Ba3Zn2NiO6 [C2]
functional: DFT (r2SCAN)
isotropic aggregate VS: 2.457 km s⁻¹
Debye temperature from elastic constants: 320.9 K

ZnPS3, neutral sulfur vacancy defect (site 2 of 3) in a sheet, 30-site supercell
functional: mBEEF
remark: doubtful
VBM depth below vacuum: 6.93 eV

CuPt3Ca2 [R-3m], neutral antisite platinum on the calcium sublattice, 24-site supercell
functional: hybrid DFT (HSE06)
density of states within about 0.4 eV of the Fermi energy: 0.309 states/eV per atom

PbTi2Ba3O9 [Amm2], neutral lead interstitial, 30-site supercell
functional: DFT (r2SCAN)
remark: doubtful: the moment doesn't fit the electron count, so bands are partly filled on this k-mesh
calculated gap between the highest occupied and lowest unoccupied levels: 0.000 eV

AlB2P3 [P3m1], substitutional silicon on the phosphorus site (site 4 of 6), 1 out of 18
functional: DFT (r2SCAN)
substitutional energy: 2.01 eV

ordered ZrSi0.5Ge0.5O4 [I-4m2]
functional: WC
remark: doubtful: it includes the strain energy of another functional's geometry
enthalpy of formation: -2.91 eV/atom

TlSe-type In0.5Ga0.5Te, substitutional beryllium on the gallium site, 1 out of 8
functional: DFT-PBEsol
substitutional energy: 0.30 eV

Sc2NiGa [P4/mmm], (110) surface, 9.1 Å film
functional: HISS
remark: doubtful: it includes the strain energy of another functional's geometry
surface energy: 1.38 J m-2

Cu4Pd7Ti (10-10) surface [P-3m1], slab thickness = 11.1 Å
functional: hybrid DFT (HSE06)
remark: doubtful: it includes the strain energy of another functional's geometry
surface energy: 1.51 J m-2

C15 TaV2 [Fd-3m], Nb substituting for V, 1 in 16
functional: PET-OMat-S (machine-learned potential)
substitutional energy: 0.48 eV

GaCaI3 [C2/m]
functional: PET-OMAD-S (machine-learned potential)
VRH shear modulus G: 6.41 GPa
Young's modulus E in the Hill approximation: 15.93 GPa
Poisson's ratio (Voigt–Reuss–Hill average): 0.243
longitudinal wave speed cL in a polycrystal: 2.129 km s⁻¹
isotropic aggregate VS: 1.240 km s⁻¹
Debye temperature from elastic constants: 120.7 K

L-Mg2NF (110) surface, slab thickness = 5.9 Å
functional: hybrid DFT (HSE06)
VBM depth below vacuum: 4.44 eV

IrIn6Se2S [P1], Sn substituting for In (site 6 of 6), 3.33% Sn
functional: DFT-PBEsol
density of states within about 0.4 eV of the Fermi energy: 0.230 states/eV per atom

ZnCd2SSe2 (110) surface [Cmc21], slab thickness = 12.4 Å
functional: DFT-PBEsol
calculated smallest direct gap: 0.996 eV

FeNaH3 [P63/mmc]
functional: hybrid DFT (HSE06)
remark: doubtful: the run may have ended in a false, metastable or unconverged electronic or spin state
net magnetization: 0.45 Bohr magnetons per atom

HfAs (110) surface [Cmcm], slab thickness = 10.0 Å
functional: MS0
WF: 4.38 eV

Ni4PdCoPt2Si4 [I4mm]
functional: DFT (r2SCAN)
density of states within about 0.4 eV of the Fermi energy: 0.363 states/eV per atom
VRH shear modulus G: 75.53 GPa
Young's modulus E in the Hill approximation: 203.5 GPa
excess enthalpy over a mechanical mixture of P4mm PtPdNi2Si2 and P4mm PtCoNi2Si2: -2.559 meV atom⁻¹
Poisson's ratio (Voigt–Reuss–Hill average): 0.347
longitudinal wave speed cL in a polycrystal: 5.617 km s⁻¹

PtRhRu2 (110) surface [P4mm], slab thickness = 5.7 Å
functional: DFT-PBEsol
surface energy: 3.00 J m-2

PdMnO4 [P21/c], neutral oxygen vacancy defect (next to 2 Mn and 1 Pd), 36-site supercell
functional: r2SCAN+rVV10
net magnetic moment of the simulation cell (spin only): 0.000 Bohr magnetons
maximum local spin moment: 2.967 Bohr magnetons

PtPd2Ge2 (100) surface [Cmc21], slab thickness = 7.6 Å
functional: HSEsol
calculated band gap: 0.00 eV

CuAgCo2 [R-3m]
functional: hybrid DFT (HSE06)
density of states within about 0.2 eV of the Fermi energy: 0.419 states/eV per atom
spin polarization near the Fermi level: -49.54 %
maximum local spin moment: 2.146 Bohr magnetons

AlNiTi2 [I4/mmm]
functional: hybrid DFT (HSE06)
remark: doubtful: it includes the strain energy of another functional's geometry
enthalpy of formation: -0.43 eV/atom

Ca2PtZn3Ga4 [P-4m2], Zr substituting for Ca, 1 in 8
functional: DFT-PBEsol
density of states within about 0.4 eV of the Fermi energy: 0.407 states/eV per atom

Tl2KBr3 [C2/m], substitutional chlorine on the bromine site (site 2 of 2), 1 out of 15
functional: hybrid DFT (HSE06)
substitutional energy: -0.21 eV